First-principles data

r²SCAN+rVV10 run on Rb8Cu5Pd7S16 (#2) finished: ρ_calc = 4.39 g cm⁻³, cohesive energy (E_coh) = 3.75 eV atom⁻¹
DFT (r2SCAN) run on NiAlSb (#216) finished: ρ_calc = 6.66 g cm⁻³, signed distance to the hull of all other phases (positive above) = 92 meV per atom, cohesive energy (E_coh) = 3.95 eV atom⁻¹, total density of states (TDOS) at EF = 0.26 per eV per atom